Crystal  Space group  Case  Functional  Result
3C-CSi  No. 216  gold atom occupying a silicon lattice site, 3C polytype, charge +2, spin 1/2, about C3v symmetry, nucleus: C with 4 Si at 1.87 to 1.89 Å, 2.93 Å from the atom with the most spin, mean of 3 alike  hybrid DFT (HSE06)  isotropic ¹³C hyperfine coupling a 10.9 MHz; axial ¹³C hyperfine coupling b (A∥ = a + 2b) 4.15 MHz; net spin on the atom (in its Voronoi cell) 0.037 electrons; net s spin on the atom (in its PAW sphere) 0.002 electrons; net p spin on the atom (in its PAW sphere) 0.022 electrons
C  No. 227  substitutional indium, charge +1, spin 1, about C3v symmetry, nucleus: C with 4 C at 1.52 to 1.55 Å, 2.28 Å from the atom with the most spin, mean of 6 alike  DD-PBE0 on HSE06 geometries  isotropic ¹³C hyperfine coupling a 11.0 MHz; axial ¹³C hyperfine coupling b (A∥ = a + 2b) 2.77 MHz; net spin on the atom (in its Voronoi cell) 0.039 electrons